## Ag₆As₂Sr (P4/mmm), Cu-on-Ag substitution (site 1 of 3), 1 out of 24
r2SCAN meta-GGA results
DOS near E_F (about ±0.4 eV): 0.296 states/eV per atom

## Al₃Ga₂InP₆ (C2), (100) slab, 17.6 Å slab
r2SCAN+D4 results
CBM depth below vacuum: 4.31 eV

## CuRu₄Zr₅ (P4/mmm), (110) slab, 9.1 Å slab
HSE06 hybrid DFT results
E_vac − E_F: 4.23 eV

## GeMn₂Ta (Fm3̄m), (110) slab, 8.3 Å slab
DFT (PBEsol) results
DOS near E_F (about ±0.2 eV): 0.706 states/eV per atom
near-E_F spin polarization: -26.98 %
largest single-site spin moment (m_max): 1.962 μB